Formula	System	Method	Remark	Result
As substituting for Si at the (101) twin boundary in MnP-type NiSi	one solute atom per 1.01 nm²	GGA-PBEsol	not checked against measurements; the fracture surfaces are metastable	Rice-Wang strengthening energy per solute atom (positive = strengthening, negative = embrittling), solute in its most stable site on either fracture surface -1.03 eV
CH₃ on hydroxylated monoclinic HfO₂(1̄11) with 2.3 terminal and 2.3 bridging OH per nm²	coverage 0.76 per nm², intact	r²SCAN+rVV10	-	net Bader charge of the adsorbate 0.02 e; ΔE_vac on adsorption -0.14 eV; absolute value of the Hirshfeld magnetic moment on the adsorbate 0.82 Bohr magnetons
gas-phase dissociative electron attachment e⁻ + Mo(iPr)F5 → MoF5⁻ + iPr	-	B2GP-PLYP-D3(BJ)//ωB97X-D3(BJ)	not checked against measurements	thermodynamic threshold (T = 0 K) -2.11 eV
amorphous SiO2 with 4.1 OH per nm²	MoO2Cl2 adsorbed on a full inhibitor layer of HCOOH (bound by HCOOH + OH* → CHO2* + H2O; 4.1 per nm²), less one molecule per cell,, 1.45 nm² cell, gas at 10 Pa	transition-state theory on ωB97M-V//r²SCAN+rVV10	not checked against measurements; one patch of a glass that a learned potential made; the slab has a lower form; with estimated vibrations	log10 of the equilibrium fractional coverage of the molecular (non-dissociated) precursor state at 400 °C, ignoring its reactions -6.0
amorphous Si3N4 with 4.3 NH2 and 4.3 NH per nm²	reaction [C4H7O2]* + Ru(tmm)(CO)3 → [C4H7O2]Ru(tmm)(CO)2* + CO (Ru(tmm)(CO)3 = tricarbonyl(trimethylenemethane)ruthenium) at a full inhibitor layer of butanoic acid (bound by nPrCOOH + NH2* → C4H7O2* + NH3; 4.3 per nm²), 1.16 nm² cell	rev-vdW-DF2//r²SCAN+rVV10	not checked against measurements; its edge-sharing tetrahedra may be unusually reactive; one patch of a glass that a learned potential made; the slab has a lower form	ETS relative to the separated reactants 1.89 eV; ΔE‡ (from the adsorbed state) 2.40 eV; ΔE_rxn (separated reactants → adsorbed products) 1.85 eV; net reaction energy with reactants and products at infinite separation 1.63 eV
gas-phase reaction [PbI2]2 → 2 PbI2	-	a collision-limit estimate on ωB97M-V//PBE0-D3(BJ)	not checked against measurements	maximum possible log10 k∞ at 200 °C, k∞ in s⁻¹ 6.4; maximum possible log10 k∞ at 300 °C, k∞ in s⁻¹ 8.7; maximum possible log10 k∞ at 400 °C, k∞ in s⁻¹ 10.3
amorphous phase of In-Ga-Zn-O with 1:3:2 cation stoichiometry	O atom (bonded to 1 In and 2 Ga at 1.85 to 2.13 Å), defect-free, quenched sample 7	r2SCAN meta-GGA	such values missed their lab check; a learned potential made the glass	nuclear quadrupole coupling constant C_Q of ¹⁷O 5.53 MHz; electric field gradient asymmetry parameter 0.23
L12 LaPd₃	r2SCAN structure	r2SCAN meta-GGA	-	ballistic conductance per unit area across the (001) plane 0.355 ×10¹⁵ S/m²; ballistic conductance per unit area across the (110) plane 0.394 ×10¹⁵ S/m²; ballistic conductance per unit area across the (111) plane 0.420 ×10¹⁵ S/m²